DFT results

When Mo3As (space group #223) is calculated with PBEsol (remark: doubtful), the electronic DOS in a window of about ±0.2 eV centered on the Fermi energy is 0.651 states/eV per atom.